Computed values

Q: What does HSE give for neutral Ca on the Ba site in ordered Ba0.25Sr0.5Ca0.25Se (P2/m, No. 10) (supercell of 32 atoms)?
A: The calculated largest spacing between adjacent energy levels near the Fermi level is 3.019 eV and the calculated electronic gap between occupied and empty levels is 3.019 eV.

Task: estimate the HSE12s result for FePdNi3(100) surface (P-1, No. 2) (8.2 Å slab).
Answer: average DOS within approximately ±0.2 eV of the Fermi level 0.207 states/eV per atom, electron spin polarization in an energy window around EF 4.30 % and maximum local spin moment 3.506 μ_B

Task: estimate the mBEEF result for TaW4Mo5(101) surface (P4/mmm, No. 123) (12.4 Å slab) (remark: doubtful: it includes the strain energy of another functional's geometry).
Answer: surface formation energy 3.59 J m-2

Task: estimate the HSE result for La5InSc2O12 (P1).
Answer: ΔEf -3.37 eV per atom

Task: estimate the GGA-PBEsol result for BaAgF5 (P-1, No. 2).
Answer: Debye temperature ΘD from the average sound velocity 218.7 K

Q: What does rVV10 give for a nanosheet of ordered BiSbS0.5Te2.5 (P2/m, No. 10) (2 monolayers)?
A: The E_vac − E_CBM is 4.76 eV.

Task: estimate the GGA-PBEsol result for SrYAgSe3(100) surface (P21/m, No. 11) (8.0 Å slab).
Answer: mean nearest-neighbour distance 2.686 Å, vertical distance between the film's topmost and bottommost nuclei 7.173 Å and closest atom–atom distance 2.620 Å

Q: What does r²SCAN give for Se-site S in PbSe2 (lead diselenide) (I4/mcm, No. 140) (sublattice concentration 1/16)?
A: The unit-cell parameter a is 6.456 Å, the unit-cell edge length c is 7.793 Å, the average nearest-neighbor distance at the doped site is 2.244 Å and the ΔV_atom/V_atom is -0.790 %.

Q: What does LDA give for Al2Ga3N3As2 (C2, No. 5)?
A: The direction-averaged hole mass mh (harmonic mean) is 1.318 m_e.

Task: estimate the revTPSS result for Ru2Ni3AlSi4 (Cmmm, No. 65).
Answer: average DOS within approximately ±0.4 eV of the Fermi level 0.322 states/eV per atom

Task: estimate the GGA-PBEsol result for Rh5Pt2 (I4/mmm, No. 139).
Answer: bulk modulus 294 GPa

Task: estimate the HSE result for the (110) surface of WIr2Al (P4/mmm) (10.0 Å film) (remark: doubtful: it includes the strain energy of another functional's geometry).
Answer: surface formation energy 3.26 J m-2